{"compound": "A15 BiNb3", "method": "PBEsol", "mean atomic volume [Å³/atom]": 18.7}
{"compound": "SnRh8 (001) surface", "space_group": "I4/mmm", "system": "film 5.8 angstroms in thickness", "method": "HSEsol", "remark": "doubtful: it includes the strain energy of another functional's geometry", "surface energy γ [J m-2]": 2.55}
{"compound": "Zn8Ru3Y3", "space_group": "C2/m", "system": "neutral Ru_i, simulation box of 28 atoms", "method": "optB88-vdW", "density of electronic states g(E) within roughly 0.4 eV on either side of the Fermi level [states/eV per atom]": 0.597}
{"compound": "InSc2Y3N6", "space_group": "Cm", "system": "P_N (next to 2 In, 3 Sc and 1 Y), 1 in every 12 substituted", "method": "PBEsol", "energy of substitution [eV]": 2.03}
{"compound": "Al3CuMoNb", "space_group": "P63mc", "method": "PET-OMat-S (machine-learned potential)", "mean atomic volume [Å³/atom]": 14.8}
{"compound": "SnZrSe4", "system": "neutral V_Se (site 2 of 3) in a sheet, 36 atoms per supercell, pure elements as reference", "method": "LDA", "remark": "doubtful: it includes the strain energy of another functional's geometry", "defect formation enthalpy ΔH_f [eV]": 2.17}
{"compound": "Sn2AuSb", "space_group": "R3m", "system": "neutral V_Sn (site 1 of 2), simulation box of 28 atoms", "method": "MS-B86bl", "density of electronic states g(E) within roughly 0.4 eV on either side of the Fermi level [states/eV per atom]": 0.483}
{"compound": "Zn2Au2Ba3P4", "space_group": "P-3m1", "system": "Al_Zn, 1 in every 8 substituted", "method": "r²SCAN+SOC", "density of electronic states g(E) within roughly 0.4 eV on either side of the Fermi level [states/eV per atom]": 0.215}
{"compound": "BiGaPt2Zr2 (110) surface", "space_group": "I-42d", "system": "film 4.5 angstroms in thickness", "method": "HSE06", "work function Φ [eV]": 3.84}
{"compound": "SrCaMgP2", "space_group": "Cmc21", "system": "(110) surface, 8.2 Å film", "method": "r²SCAN+D3(BJ)", "theoretical band gap [eV]": 1.20}
{"compound": "Zn5Au2Ca", "space_group": "Immm", "method": "PBEsol", "E_form [eV per atom]": -0.30}
{"compound": "Au2Ag2Mg6Ba", "space_group": "Amm2", "method": "vdW-DF3-opt1", "remark": "doubtful: it includes the strain energy of another functional's geometry", "E_form [eV per atom]": -0.41}
{"compound": "Al2CoFe4 (0001) surface", "space_group": "R-3m", "system": "film 17.3 angstroms in thickness", "method": "vdW-DF2", "net magnetic moment μ [μ_B/atom]": 1.22}
{"compound": "CrMoC2", "space_group": "P63/mmc", "system": "Nb_Cr, 1 in every 8 substituted", "method": "r2SCAN", "density of electronic states g(E) within roughly 0.4 eV on either side of the Fermi level [states/eV per atom]": 0.546}
{"compound": "VMoS3Se", "space_group": "Cm", "method": "SevenNet-l3i5 (machine-learned potential)", "remark": "doubtful: it includes the strain energy of another functional's geometry", "E_form [eV per atom]": -0.82}
{"compound": "Sn3TaS6Se2", "space_group": "Pm", "method": "HSE06", "remark": "doubtful: it includes the strain energy of another functional's geometry", "E_form [eV per atom]": -0.53}